{"formula": "In2Ca2O5", "sg": "Pnma, no. 62", "xc": "HSE", "calculated minimum direct band gap [eV]": 2.68}
{"formula": "Sn2CdHgSr4", "sg": "R-3m, no. 166", "xc": "r²SCAN", "enthalpy of formation [eV per atom]": -0.68}
{"formula": "WInCsO4BrCl", "sg": "C2/m, no. 12", "case": "temperature: 300", "xc": "r²SCAN", "lattice contribution to the thermal conductivity at 300 K, maximized over direction (Boltzmann equation, r2SCAN functional) [W m-1 K-1]": 0.92, "isotropic average of the lattice thermal conductivity tensor at 300 K without isotopic disorder (phonon Boltzmann equation, r2SCAN meta-GGA) [W m-1 K-1]": 0.72, "relative weight of four-phonon processes in the scattering of heat-conducting phonons at 300 K (r2SCAN Boltzmann transport) [%]": 27.7, "phonon mean free path at 50% cumulative lattice thermal conductivity at 300 K (BTE, r2SCAN) [nm]": 2.5, "κph,a (300 K, r2SCAN BTE) [W m-1 K-1]": 0.91, "BTE-calculated b-direction phonon thermal conductivity κph at 300 K in r2SCAN [W m-1 K-1]": 0.88}
{"formula": "CdAsP", "sg": "I2_12_12_1, no. 24", "xc": "r²SCAN", "enthalpy of formation [eV per atom]": -0.15}
{"formula": "TiHfCu3LiO6", "sg": "C2, no. 5", "xc": "Meep, on r2SCAN+U with the gap of HSE06", "wire grid polarizer contrast ratio at 193 nm [dB]": 33.9, "wire-grid polarizer transmittance at 193 nm [%]": 28}
{"formula": "Ge2SbAsSe2", "sg": "P3m1, no. 156", "xc": "r2SCAN+rVV10", "volume per atom [A^3/atom]": 24.6}
{"formula": "Hf2S", "sg": "P6_3/mmc, no. 194", "xc": "r²SCAN", "density [g/cm3]": 11.15, "energy above the lowest-energy combination of other phases [meV per atom]": -41, "energy of cohesion [eV per atom]": 6.44, "electronic DOS g(EF) [per eV per atom]": 0.37, "lab value": "density 11 g/cm³ (x-ray)"}
{"formula": "YSb3Se6", "sg": "P2_1/c, no. 14", "case": "(012)-oriented surface", "xc": "r²SCAN", "remark": "may be polar", "surface energy per unit area [J/m^2]": 0.28}
{"formula": "Tl3BaGaTe4", "sg": "P-43n", "case": "temperature: 300", "xc": "Boltzmann equation in PET-MAD, on a structure that the potential relaxed and DFT didn't", "mean relative phonon linewidth at 300 K (BTE, machine-learning potential) [%]": 9.06}
{"formula": "W9N", "sg": "Amm2, no. 38", "xc": "r²SCAN", "net magnetic moment μ [μB per atom]": 0.00}
{"formula": "Bi2O2ICl", "sg": "P4/nmm, no. 129", "xc": "r2SCAN+rVV10", "enthalpy of formation [eV per atom]": -1.30}
{"formula": "PtOsP4", "sg": "P2_1/c, no. 14", "xc": "r²SCAN", "shear modulus μ [GPa]": 111, "modulus of elasticity in tension [GPa]": 278}